Simulation summary

When Ca₂Hf₃O₈ (#12) is calculated with MS0, the energy of formation is -3.59 eV/atom.
We ran HSE on Hg₂Pb₅S₄Se₃ (#160) and found that its energy of formation is -0.42 eV/atom.